Computed values

Ag4BrI3 (space group P3m1) was studied in PBEsol, where its cell parameter a equals 9.037 angstrom and its c equals 14.65 angstrom.
Within PBEsol, β-tin nitride is found to have a cell parameter a of 8.831 angstrom and a c of 3.435 angstrom.